the (001) Mg2 Pd3 Sc3 surface in P4/mmm was studied in r2SCAN, where its surface energy per unit area equals 1.01 J/m2. the (51-2) Cd1 Li1 Se3 Tl1 surface in Cm was studied in r2SCAN+rVV10, where its surface energy per unit area equals 0.47 J/m2. Within r2SCAN, the (103) Ge1 Se4 Zn2 surface in I-4 (remark: may be polar) is found to have a surface energy per unit area of 0.52 J/m2. Within r2SCAN, the (103) tetragonal double perovskite Sr2GaSbO6 surface (remark: may be polar) is found to have a surface energy per unit area of 1.39 J/m2. The (101) surface of AgCuAl2Te4 in I-4 was studied in r2SCAN, where its surface energy per unit area equals 0.36 J/m2. Within r2SCAN, the (001) Al1 Fe2 Pt3 surface in P4/mmm is found to have a surface energy per unit area of 2.11 J/m2. Within r2SCAN, the (110) Ba2 Hf1 S4 surface in I4/mmm is found to have a surface energy per unit area of 0.52 J/m2. the (001) Ruddlesden–Popper SrNd2Al2O7 surface was studied in r2SCAN+rVV10, where its surface energy per unit area equals 1.46 J/m2. Within r2SCAN, the (101) surface of PtAu in P4/mmm is found to have a surface energy per unit area of 1.21 J/m2. Within r2SCAN+rVV10, the (111) Al1 In3 Sb4 surface in P-43m is found to have a surface energy per unit area of 0.49 J/m2. the (100) Co1 Fe5 surface in Cmmm was studied in r2SCAN, where its surface energy per unit area equals 2.60 J/m2. Within r2SCAN, the (102) Fe1 Mn6 Rh1 surface in P4/mmm is found to have a surface energy per unit area of 2.07 J/m2. Within r2SCAN, the (112) surface of LaPdZnSi2 in I-4m2 is found to have a surface energy per unit area of 1.29 J/m2. Within r2SCAN+rVV10, the (112) D023-ZrGa3 surface in I4/mmm is found to have a surface energy per unit area of 1.48 J/m2. the (103) Na1 Pb4 S5 surface in Immm was studied in r2SCAN+rVV10, where its surface energy per unit area equals 0.45 J/m2. Within r2SCAN+rVV10, the (111) surface of Zr3HgO in Pm-3m is found to have a surface energy per unit area of 1.71 J/m2. Within r2SCAN, the (001) Ag1 Cu1 Hg1 Si1 Te4 surface in I-4 (remark: may be polar) is found to have a surface energy per unit area of 0.34 J/m2. Within r2SCAN, the (0001) scandium oxysulfide surface in P63/mmc is found to have a surface energy per unit area of 0.98 J/m2. the (100) Cu1 In1 S4 Si1 surface in I-4 was studied in r2SCAN, where its surface energy per unit area equals 0.47 J/m2. Within r2SCAN, the (011) Rh1 W1 surface in Pmma is found to have a surface energy per unit area of 2.81 J/m2. the (015) Ni2 P4 Sr1 surface in Fddd (no spin) was studied in r2SCAN, where its surface energy per unit area equals 0.90 J/m2. Within r2SCAN, the (10-1) Ca1 Te4 Tm2 surface in P2/m is found to have a surface energy per unit area of 0.41 J/m2. Within r2SCAN+rVV10, the (40-1) alpha-arsenic telluride surface is found to have a surface energy per unit area of 0.28 J/m2. Within r2SCAN, the (10-10) kappa-phase Zr9Mo4B surface is found to have a surface energy per unit area of 2.01 J/m2.